Calculated properties

Compound	Space group	Functional	Remark	E_f [eV per atom]
HgBe4S5	I-4m2	PBEsol	-	-0.88
SrLi2Al3	P6/mmm, No. 191	LDA	-	-0.23
AgNi3Al4	Cmmm, No. 65	SevenNet-l3i5 (machine-learned potential)	doubtful: it relaxed to a cell whose proportions differ from the given one's by over 8%	-0.52
Lu2BiSbO6	R3, No. 146	rev-vdW-DF2	doubtful: it includes the strain energy of another functional's geometry	-2.52
Ti2Ni3	C2/m, No. 12	LDA	doubtful: it includes the strain energy of another functional's geometry	-0.39
GaAl3As3Bi	Pmm2, No. 25	PBEsol	-	-0.23
ZrAuCuIn	F-43m, No. 216	HSE06	-	-0.40
RbTaSI2Cl2	C2, No. 5	PET-OMAD-S (machine-learned potential)	-	-1.22
Ti2NbMoAl4	Pmmm, No. 47	HSE06	doubtful: it includes the strain energy of another functional's geometry	-0.40
Sn3Ge3SiC	Pm, No. 6	r2SCAN	doubtful: it includes the strain energy of another functional's geometry	0.45
SrMgMnPt2	I-4m2, No. 119	r2SCAN	not the ground state	-0.78
SrCdAg5	I-4m2, No. 119	r2SCAN+D3(BJ)-ATM	-	-0.17
La6Al3Ga2Ge	C2, No. 5	optB88-vdW	doubtful: it includes the strain energy of another functional's geometry	-0.57
ZnInGaSe4	I-4, No. 82	WC	-	-0.59
VInO2	R-3m, No. 166	WC	doubtful: it includes the strain energy of another functional's geometry	-1.76
Sn4Ge3Si3	R3m, No. 160	HSE06	-	0.14
Ta2WMoP4	P-6m2, No. 187	vdW-DF2	-	-0.47
SrAu2O2	I41/amd, No. 141	PBEsol	-	-1.12
AgCuN2	C2/m	LDA	doubtful: it includes the strain energy of another functional's geometry	0.92
ScNbS4	C2/m	PBEsol	-	-1.20
BaSrCuO2Se	I4/mmm, No. 139	OFR2	-	-1.93
ZrMoN	P4/nmm, No. 129	SCAN	doubtful: it includes the strain energy of another functional's geometry	-1.32
CaIrRuSi2	I-4m2	PET-OMAD-S (machine-learned potential)	-	-0.87
MgInAlO4	Imma, No. 74	r2SCAN	-	-2.62